DFT results

## (112̄0)-oriented MgAl₇ surface (R3̄m, no. 166), 7.2 Å thick layer
DFT (PBEsol) results
surface formation energy: 1.0 J m⁻²

## (112̄0)-oriented SrCdF₄ surface (R3̄m, no. 166), 7.9 Å thick layer
revTPSS results
VBM depth below vacuum: 6.7 eV

## (111)-oriented NaTl-type LiCd surface, 7.8 Å thick layer
DFT (PBEsol) results
E_vac − EF: 3.0 eV

## alumotantite (AlTaO₄), (010) surface, 5.6 Å thick layer
HSE06@PBE results
theoretical minimum direct energy gap: 6.339 eV

## ordered Ta₀.₂₅Nb₀.₇₅Al₃ (Pmmm, no. 47), point defect Zr_Nb (site 2 of 2), 1/6 substitution
DFT (PBE) results
substitution energy E_sub: -0.1 eV

## (101)-oriented L10 NiPt surface (P4/mmm, no. 123), 17.4 Å thick layer
DFT (PBE) results
magnetic moment per atom: 0.6 μ_B/atom

## (100)-oriented Sr₂HfSnO₆ surface (I4/m, no. 87), 5.7 Å thick layer
revPBE results
VBM depth below vacuum: 4.8 eV

## Sn₂SiGe₃ (P3m1, no. 156)
DFT (PBEsol) results
remark: without LO-TO splitting
maximum zone-center phonon frequency (no LO-TO splitting): 370 cm-1

## PtSSe (P2₁/m, no. 11), 2D form, N = 2 layers
PBE+D3(BJ) results
VBM depth below vacuum: 5.1 eV

## BaPbHf₂O₆ (Pmm2, no. 25), neutral point defect V_Hf, periodic cell with 30 atoms
DFT (PBEsol) results
cell spin magnetic moment: 1.924 Bohr magnetons
maximum atom-resolved spin moment: 0.503 Bohr magnetons

## CoCu4 (C2/m), (100) surface, 7.3 Å film
DFT (PBEsol) results
magnetic moment per atom: 0.3 μ_B/atom

## MoSeTe (P3̄m1, no. 164)
rev-vdW-DF2 results
unit-cell edge length a: 3.425 angstrom
lattice constant c: 13.60 angstrom
mass per unit volume: 7.272 g/cm³
mean NN distance: 2.612 angstrom
mean spacing of neighbouring layers: 6.801 angstrom

## Hf₂ZrTiN₄Br₄ (Fmm2, no. 42)
r²SCAN+rVV10 results
remark: doubtful: it includes the strain energy of another functional's geometry
mixing energy relative to HfZrN₂Br₂ and HfTiN₂Br₂ in the Pmm2 structure: -0.704 meV/atom

## W₃TeS₅, 2D form
Stillinger-Weber (force field) results
remark: doubtful: the cell and its end members may not have kept one structure
mixing energy relative to isostructural WTe₂ and WS₂ sheets: 30.39 meV/atom

## W₂MoS₄Se₂, 2D form
DFT (PBEsol) results
electron affinity: 3.8 eV

## chalcopyrite MgSiAs₂, neutral point defect Hᵢ, 32-atom supercell, referenced to the pure elements
r2SCAN meta-GGA results
remark: doubtful: it includes the strain energy of another functional's geometry
energy of formation: 1.9 eV